Calculated properties

| formula | space group | case | method | remark | result |
|---|---|---|---|---|---|
| V2Ni3 | Cmcm | - | PET-OMat-S (machine-learned potential) | - | lowest ω_opt(Γ) (< 0 if imaginary) 134.4 cm-1 |
| La4BiAs2Te | Cmmm | - | PET-OMat-S (machine-learned potential) | - | volume per atom 32.7 Å3/atom |
| Rb2CuRhF6 | Fm-3m | - | DFT (r2SCAN) | doubtful | hole conductivity effective mass (directional harmonic mean) 0.970 m₀ |
| RaSb2O6 | P-31m | -1.5% biaxial strain in the (0001) plane | DFT-PBEsol | - | E_strained − E_unstrained 5.976 meV per atom; mean biaxial stress (tension positive) -3.766 GPa |
| Ru9Ni | P-6m2 | - | DFT-PBEsol | - | volume per atom 13.1 Å3/atom |
| ordered SrTa0.5Nb0.5NO2 | P4bm | - | DFT (r2SCAN) | - | volume per atom 13.3 Å3/atom |
| C2H6Zn | P21/c | - | SCAN+rVV10 | - | electron band mass 1.07 m₀ |
| ordered Mg0.75Hg0.25Te0.25Se0.75 | Imm2 | - | DFT (r2SCAN) | - | formation energy -1.06 eV/atom |
| SrBaSbBr | R3m | - | rev-vdW-DF2 | - | volume per atom 40.1 Å3/atom |
| Al7CoTa2Ti2 | Imm2 | ε_biax = -1.5% in the (001) plane, all other strains zero | DFT (r2SCAN) | - | D(E) averaged from about 0.4 eV below to about 0.4 eV above E_F 0.474 states/eV per atom; spin polarisation near the Fermi level -6.49 %; max. atomic spin moment m_s 1.264 Bohr magnetons |
| InB3PBi3 | Pmm2 | - | PET-OMAD-S (machine-learned potential) | - | lowest ω_opt(Γ) (< 0 if imaginary) 38.41 cm-1 |
| ZrTb3P4 | Cmmm | - | PET-OMat-S (machine-learned potential) | - | lowest ω_opt(Γ) (< 0 if imaginary) 93.71 cm-1 |
| LaKF4 | P4/mmm | - | WC | - | volume per atom 16.9 Å3/atom |
| Co4Sc5Sb | P4/mmm | alternating spin-up and spin-down (110) planes | MS-PBEl | - | total magnetic moment per atom 0.00 μB/atom |
| C40 CrSi2 | P6222 | biaxial ε_∥ = +0.75%, (0001) plane | hybrid DFT (HSE06) | - | perpendicular strain ε_⊥ along the (0001) normal -0.357 % |
| 9R-RuBaO3 | R-3m | +1.5% strain along the [1-100] axis, no transverse cell relaxation | DFT (r2SCAN) | - | D(E) averaged from about 0.4 eV below to about 0.4 eV above E_F 0.596 states/eV per atom; E_strained − E_unstrained 1.497 meV per atom; applied uniaxial stress (σ > 0 for tension) 2.715 GPa |